{"formula": "low quartz (silica)", "case": "N substitutional on O (NO), charge -1, C1 symmetry, atom: the defect's N, with 2 Si as neighbours", "xc": "r2SCAN", "single-atom spring constant k_max along the stiffest direction with all other atoms clamped [eV/Å²]": 71.3, "intermediate principal value of the onsite force-constant tensor Φ_ii (all other atoms clamped) [eV/Å²]": 14.4, "on-site IFC (softest axis, other atoms fixed) [eV/Å²]": 5.11}
{"formula": "4H-silicon carbide", "case": "O–Be defect pair (Oᵢ–Be_Si), 4H polytype, charge -2, Cs symmetry, atom: the defect's Be, with 1 O and 3 C as neighbours", "xc": "r2SCAN", "single-atom spring constant k_max along the stiffest direction with all other atoms clamped [eV/Å²]": 22.2, "intermediate principal value of the onsite force-constant tensor Φ_ii (all other atoms clamped) [eV/Å²]": 10.7, "on-site IFC (softest axis, other atoms fixed) [eV/Å²]": 10.2}
{"formula": "diamond cubic silicon", "case": "F–C defect pair (Fᵢ–Cᵢ), charge 0, Cs symmetry, atom: the defect's C, with 3 Si as neighbours", "xc": "r2SCAN", "single-atom spring constant k_max along the stiffest direction with all other atoms clamped [eV/Å²]": 28.9, "intermediate principal value of the onsite force-constant tensor Φ_ii (all other atoms clamped) [eV/Å²]": 25.0, "on-site IFC (softest axis, other atoms fixed) [eV/Å²]": 4.63}